Ge–Si oxidation by H2O2(aq) in SiGe modeled as the GeH(OH)2-SiH3 cluster (multistep oxidation in 1 M etchant with 3 extra explicit solvent waters) was studied in ωB97M-V/SMD//B3LYP-D4 (remark: this method missed its lab check), where its E_el(reactant complex) − E_el(separated reactants) equals -44.7 kJ mol⁻¹, its electronic energy of TS1 (Si–O bond formation and 2 H transfers) relative to the separated reactants equals 20.0 kJ mol⁻¹, its electronic energy of the first intermediate relative to the separated reactants (with the bond whole) equals 13.3 kJ/mol, its E_elec(TS2, Ge–Si breaking and H transfer) − E_elec(separated reactants) equals 29.6 kJ mol⁻¹, its electronic energy of the second intermediate relative to the separated reactants (with the bond broken and nothing in its place) equals -35.2 kJ/mol and its electronic energy of the third intermediate relative to the separated reactants (with the bond broken and nothing in its place) equals -33.1 kJ/mol.
Within B3LYP-D4/C-PCM, the ring opening of Si(OH)2O(SiH2O) (a cluster model for strained SiO2) by HF in water at the Si–O bond of Si(OH)2-O (explicit solvation by 3 further H2O, 1 mol dm⁻³ etchant, by an associative mechanism) (remark: this method missed its lab check) is found to have a Gibbs free energy increase at 25 °C between the two points that define the ωB97M-V barrier of 24.7 kJ mol⁻¹.
Within optB88-vdW//rev-vdW-DF2, the reaction HCN* → CN* + H* on Ru(10-15) (remark: the same calculation in rev-vdW-DF2 missed its lab check) is found to have an activation energy (E_a) relative to the adsorbed reactant state of 0.38 eV and a transition-state level on the energy profile, with the gas-phase reactant as zero of -2.12 eV.
the WO(NH2)⁺ + O + 2e⁻ channel in electron ionization of gaseous WO2(NH2) was studied in r²SCAN-D4//ωB97X-D3(BJ) (remark: not checked against measurements; a ground state's spin is unsure), where its thermochemical onset at 0 K equals 15.29 eV.
SiH4 adsorbed on NH2/NH3-terminated GaN(0001), 3 NH2 and 1 NH3 per 4 top Ga atoms (molecular adsorption, coverage 0.95 nm⁻²) was studied in rev-vdW-DF2//r²SCAN+rVV10 (remark: not checked against measurements; the slab has an unscreened polarization field), where its electronic adsorption energy ΔE_ads, exothermic negative equals -0.19 eV.
the gas-phase atomization of PbH to Pb + H was studied in CCSD(T)//ωB97X-D3(BJ) (remark: not checked against measurements; an atom's spin-orbit lowering may be too small), where its bond dissociation energy at 0 K equals 1.94 eV.
Within r²SCAN with HSE06 band edges, hafnium incorporated on the silicon sublattice in zinc blende Ge0.5Si0.5 (remark: spin-orbit coupling matters here, and is left out; less sure for a partly filled d or f shell; a charge may not be stable) is found to have an E(+/0) - E_VBM of 0.08 eV and an E_CBM - E(+/0) of 1.01 eV.
the solution-phase oxidation by HO2⁻ of the Si–Ge linkage in Si(GeH3)F2–GeH3 (a cluster mimicking SiGe, with water as solvent) (multistep oxidation in 1 M etchant with 3 extra explicit solvent waters) was studied in PBE0-D3(BJ)/SMD//B3LYP-D4 (remark: this method missed its lab check; another path, with a much lower barrier, may be taken instead; ωB97M-V's barriers for Ge and SiGe are far above those from measured etch rates), where its ΔG‡(25 °C, largest rise from reactants or any earlier minimum) equals 27.7 kJ mol⁻¹ and its lg(k/s⁻¹) per bond from Eyring theory at 25 °C and c(etchant) = 1 mol/L equals 7.9.
the reaction NH* → H* + N* on Ir(111) precovered with 5.8 NH per nm² (1.03 nm² cell) was studied in RPBE//rev-vdW-DF2 (remark: the layer rearranges into a higher form than its reference, and a lower one may exist), where its activation energy (E_a) relative to the adsorbed reactant state equals 0.98 eV, its reverse E_a relative to isolated adsorbed products equals 0.97 eV and its coverage-induced shift of the transition-state energy from its clean-surface value, both relative to the gas phase equals 0.72 eV.
Within DD-PBE0 on HSE06 geometries, a vacancy of Ga in beta-Ga2O3 [C2/m] (charge -2, spin 1/2, on the Ga site with 4 O at a mean 1.84 Å, about Cs symmetry, nucleus: Ga with 6 O at 1.87 to 2.21 Å, part of the defect, 6.55 Å from the atom with the most spin) (remark: the state is in doubt; the isotropic part lacks core polarization) is found to have an isotropic hf interaction constant a of ⁶⁹Ga of -0.57 MHz and a dipolar hyperfine coupling T(⁶⁹Ga) (A∥ = A_iso + 2T) of 0.07 MHz.
the gas-phase dissociative ionization e⁻ + MnCp(NH2) → MnCp + NH2⁺ + 2 e⁻ was studied in ωB97M-V//ωB97X-D3(BJ) (remark: not checked against measurements), where its thermochemical onset at 0 K equals 14.50 eV.
Within LAK on r²SCAN geometries, a Ga atom (neighbours O at 1.82, 1.86 and 1.87 Å; H at 1.60 Å; nearest metal Ga at 3.14 Å; 1.6 Å from the defect) at an O vacancy holding two H (charge 0; as two H on metals; the missing O was bonded to 1 In, 1 Ga and 1 Zn; nearest metals Ga at 1.8 Å, Zn at 2.2 Å, In at 2.3 Å, Zn at 2.8 Å and Ga at 3.6 Å) in amorphous InGaZnO4 (remark: such values missed their lab check; a learned potential made the glass; includes a lasting rearrangement of the glass) is found to have a ⁷¹Ga NMR quadrupolar coupling parameter C_Q of -7.7 MHz and an asymmetry η_Q of the quadrupole coupling tensor of 0.62.